Computed values

* tetragonal ScTi2Ru3 (P4/mmm), neutral vacant ruthenium site (VRu) (next to 6 Ru and 8 Ti), 54-atom cell: HSE06 average DOS within approximately ±0.4 eV of the Fermi level 0.308 states/eV per atom
* tetragonal La5In2As (I4/mcm), tin incorporated on the arsenic sublattice (SnAs), 1 in 4: r2SCAN average DOS within approximately ±0.4 eV of the Fermi level 0.898 states/eV per atom
* tetragonal YMo2Si2C (P4/mmm), neutral vacant yttrium site (VY), 48-atom cell: PBEsol average DOS within approximately ±0.4 eV of the Fermi level 0.515 states/eV per atom
* monoclinic MoIr4Cu3Al4 (C2), neutral vacant iridium site (VIr) (next to 5 Al, 4 Cu, 2 Ir and 1 Mo), 36-atom cell: HSE06 average DOS within approximately ±0.4 eV of the Fermi level 0.363 states/eV per atom
* AgTeSe4 (P2/c): PBEsol average DOS within approximately ±0.4 eV of the Fermi level 0.436 states/eV per atom
* YSc2RhAl3Si2 (Amm2): WC average DOS within approximately ±0.4 eV of the Fermi level 0.348 states/eV per atom
* Hf3Co4Si4 (Immm): r2SCAN average DOS within approximately ±0.4 eV of the Fermi level 0.599 states/eV per atom
* Ba2Ir2SnSi (P4mm), Ge substituting for Sn, 1 in 4: HISS (remark: doubtful: it relaxed to a cell whose proportions differ from the given one's by over 8%) average DOS within approximately ±0.4 eV of the Fermi level 0.482 states/eV per atom
* rock-salt ZrC, molybdenum incorporated on the zirconium sublattice (MoZr), 1 in 16: rev-vdW-DF2 average DOS within approximately ±0.4 eV of the Fermi level 0.239 states/eV per atom
* monoclinic SnWMoSeS5 (Cm): SOGGA average DOS within approximately ±0.4 eV of the Fermi level 0.224 states/eV per atom
* hexagonal LaCu2Al3 (P6/mmm), silver incorporated on the copper sublattice (AgCu), 1 in 18: r2SCAN-L average DOS within approximately ±0.4 eV of the Fermi level 0.315 states/eV per atom
* rhombohedral HfTiN2 (R3m), neutral interstitial boron atom (B_i), 28-atom cell: TASK average DOS within approximately ±0.4 eV of the Fermi level 0.332 states/eV per atom
* hexagonal Sc6ZnBi2 (P-62m), neutral zinc-on-bismuth antisite (ZnBi), 27-atom cell: r2SCAN+SOC average DOS within approximately ±0.4 eV of the Fermi level 1.243 states/eV per atom
* trigonal VSiC2 (P3m1): rMS-RPBEl average DOS within approximately ±0.4 eV of the Fermi level 0.329 states/eV per atom
* orthorhombic Sr2Pd4Zn5 (Fmmm): r2SCAN+rVV10 average DOS within approximately ±0.4 eV of the Fermi level 0.338 states/eV per atom
* FeCo3PtNi3 (P2/m), Cu substituting for Co (next to 2 Co, 2 Fe, 6 Ni and 2 Pt), 1 in 12: PBEsol average DOS within approximately ±0.4 eV of the Fermi level 1.084 states/eV per atom, spin polarization near EF -53.30 %, total magnetization of the cell 38.48 Bohr magnetons, highest spin magnetic moment among all atomic sites 2.759 Bohr magnetons
* tetragonal Zr4AuAs (P4/mcc): r2SCAN+SOC average DOS within approximately ±0.4 eV of the Fermi level 0.736 states/eV per atom
* trigonal Ta5MoN6 (P31m): PBEsol average DOS within approximately ±0.4 eV of the Fermi level 0.321 states/eV per atom
* Ca2Cu4SiAs3 (P-4m2): HSE06 average DOS within approximately ±0.4 eV of the Fermi level 0.214 states/eV per atom
* tetragonal La3ScZn4 (P4/mmm): LDA average DOS within approximately ±0.4 eV of the Fermi level 0.950 states/eV per atom
* orthorhombic Hf3Co4Ge2Si2 (Immm), neutral vacant germanium site (VGe), 33-atom cell: r2SCAN+rVV10 average DOS within approximately ±0.4 eV of the Fermi level 0.621 states/eV per atom
* orthorhombic NbPt2 (Immm), antimony incorporated on the niobium sublattice (SbNb), 1 in 9: r2SCAN average DOS within approximately ±0.4 eV of the Fermi level 0.553 states/eV per atom
* tetragonal Ca3YPd4 (P4/mmm): SOGGA11 average DOS within approximately ±0.4 eV of the Fermi level 0.410 states/eV per atom
* δ′-Ti2N (I41/amd): vdW-DF2 average DOS within approximately ±0.4 eV of the Fermi level 0.542 states/eV per atom
* Sr3Si5 (P31m): vdW-DF2 average DOS within approximately ±0.4 eV of the Fermi level 0.297 states/eV per atom
* tetragonal BaRh2GaAs (I4mm), lead incorporated on the arsenic sublattice (PbAs), 1 in 5: PBEsol average DOS within approximately ±0.4 eV of the Fermi level 0.363 states/eV per atom
* orthorhombic Ti4BN2 (Cmcm), neutral vacant boron site (VB), 42-atom cell: PBEsol average DOS within approximately ±0.4 eV of the Fermi level 0.506 states/eV per atom
* tetragonal Sc4BiSb2 (I-42d): r2SCAN average DOS within approximately ±0.4 eV of the Fermi level 0.959 states/eV per atom
* Nb2PtSi2 (P4/mbm), Co substituting for Pt, 1 in 6: PBEsol average DOS within approximately ±0.4 eV of the Fermi level 0.552 states/eV per atom
* orthorhombic VCl2I (Cmcm): rVV10 average DOS within approximately ±0.4 eV of the Fermi level 0.605 states/eV per atom, spin polarization near EF 90.85 %, highest spin magnetic moment among all atomic sites 1.822 Bohr magnetons
* rhombohedral Ti2WC2 (R3m), molybdenum incorporated on the tungsten sublattice (MoW), 14.3% Mo: HSE06 average DOS within approximately ±0.4 eV of the Fermi level 0.186 states/eV per atom
* orthorhombic Zr3NiO (Cmcm), silicon incorporated on the nickel sublattice (SiNi), 1 in 6: r2SCAN+rVV10 average DOS within approximately ±0.4 eV of the Fermi level 0.669 states/eV per atom